First-principles data

PBEsol predicts that Gd2La2ON3 (Pm) has an average distance from O to its 6 nearest neighbors of 2.545 angstrom and an average distance from N to its 6 nearest neighbors of 2.521 angstrom. PBEsol predicts that GdLaON (P2/m) has an average distance from O to its 6 nearest neighbors of 2.511 angstrom and an average distance from N to its 6 nearest neighbors of 2.511 angstrom.